Q: What does HSE06 give for Na4Li11Nb5O20 (space group Pmn21)?
A: The cell volume per atom is 12 Å³ per atom.

Task: estimate the HSE06 result for KLuTiO4 (space group P4/nmm).
Answer: cell volume per atom 13 Å³ per atom